Computed values

Sn₂CuAs₃ in Cc, no. 9, strained +4.5% in shear between [100] and [010]
functional: DFT (r2SCAN)
mean NN distance: 2.458 Å
minimum first-shell coordination distance d_min of As: 2.362 Å
longest As–neighbour distance in the first coordination sphere: 2.682 Å

CuNiPtFe in I4̄m2, no. 119, at the lattice parameters of FePtPdCu
functional: DFT (PBEsol)
mean NN distance: 2.619 Å
average distance from the Ni site to its 12 nearest neighbors: 2.662 Å

Pd₇Co in Fm3̄m, no. 225, at the lattice parameters of CoFe₇
functional: DFT (r2SCAN)
mean NN distance: 2.565 Å
average distance from the Pd site to its 12 nearest neighbors: 2.565 Å

TlHgCsCl₆ in P312, no. 149, under uniaxial strain of +3% in the [112̄0] direction, other dimensions fixed
functional: hybrid DFT (HSE06)
mean NN distance: 2.718 Å
minimum first-shell coordination distance d_min of Hg: 2.656 Å
longest Hg–neighbour distance in the first coordination sphere: 2.777 Å

Pd₂WTiSi₂ in P2₁/m, no. 11, at the lattice parameters of TiWNi₂Si₂
functional: DFT (r2SCAN)
mean NN distance: 2.338 Å
average distance from the Pd site to its 4 nearest neighbors: 2.320 Å

Al₆PtCoNb₄ in P3̄m1, no. 164, (0001) biaxial strain, ε∥ = -2.4%, ε⊥ = 0
functional: DFT (r2SCAN)
mean NN distance: 2.552 Å
minimum first-shell coordination distance d_min of Al: 2.399 Å
longest Al–neighbour distance in the first coordination sphere: 2.962 Å

Zr5CdPb3 in P63/mcm, +1% biaxial strain in the (0001) plane, other dimensions held
functional: DFT (r2SCAN)
mean NN distance: 2.985 Å
minimum first-shell coordination distance d_min of Cd: 2.930 Å
longest Cd–neighbour distance in the first coordination sphere: 2.999 Å

delafossite CuInO2 in R-3m, +2.25% shear strain between [0001] and [11-20]
functional: hybrid DFT (HSE06)
mean NN distance: 1.924 Å
minimum first-shell coordination distance d_min of O: 1.839 Å
longest O–neighbour distance in the first coordination sphere: 1.839 Å

Ca3SiN3 in R-3, on the lattice of Sr3SiN3
functional: hybrid DFT (HSE06)
mean NN distance: 2.077 Å
average distance from the Ca site to its 5 nearest neighbors: 2.628 Å

AuNi in R3̄m, no. 166
functional: DFT (r2SCAN)
mean NN distance: 2.667 Å
c-axis lattice parameter: 12.76 Å

Zn₆Fe in Fm3̄m, no. 225, (111) biaxial strain, ε∥ = +3%, ε⊥ = 0
functional: DFT (PBEsol)
mean NN distance: 2.617 Å
minimum first-shell coordination distance d_min of Zn: 2.617 Å
longest Zn–neighbour distance in the first coordination sphere: 2.668 Å

InTeCl in C2/m, no. 12, at the lattice parameters of RhTeCl
functional: r2SCAN+rVV10
mean NN distance: 2.625 Å
average distance from the In site to its 6 nearest neighbors: 2.718 Å